| Formula | Space group | Functional | Volume [Å³/atom] |
|---|---|---|---|
| Mg6IrV11O36 | Cm | r2SCAN | 11.2 |